1. In-Bi compound In₅Bi₃ [I4/mcm], r2SCAN structure: HSE06 + Boltzmann transport with a constant mean free path (remark: not checked against measurements; without dispersion, so weakly bound layers or chains may lie too far apart) transverse orbital magnetoresistance ratio averaged over three axes for field times mean free path of 100 T nm 11 %, transverse orbital magnetoresistance ratio averaged over three axes for field times mean free path of 1000 T nm 200 %, longitudinal orbital MR (three-axis average, field × mean free path = 100 T nm) 6.2 %, longitudinal orbital MR (three-axis average, field × mean free path = 1000 T nm) 62 %
2. strontium nickel phosphide (SrNi₂P₂) [I4/mmm], r2SCAN structure: r2SCAN + Boltzmann transport with a constant mean free path (remark: not checked against measurements) transverse orbital magnetoresistance ratio averaged over three axes for field times mean free path of 100 T nm 1.1 %, transverse orbital magnetoresistance ratio averaged over three axes for field times mean free path of 1000 T nm 34 %, longitudinal orbital MR (three-axis average, field × mean free path = 100 T nm) 0.23 %, longitudinal orbital MR (three-axis average, field × mean free path = 1000 T nm) 7.6 %